{"formula": "InGaZnO4 quenched into the amorphous state at 3 K ps⁻¹", "case": "O atom (bonded to 1 In, 1 Ga and 1 Zn; 3.04 Å from the defect) at interstitial H (charge -1; as H on metal; nearest metals In at 1.8 Å, Zn at 1.9 Å, Zn at 2.1 Å, Zn at 2.3 Å and In at 3.2 Å)", "xc": "HSE06 on r²SCAN geometries", "remark": "such values missed their lab check; a learned potential made the glass; usually not the lowest form at this charge; includes a lasting rearrangement of the glass", "¹⁷O C_Q [MHz]": 4.90}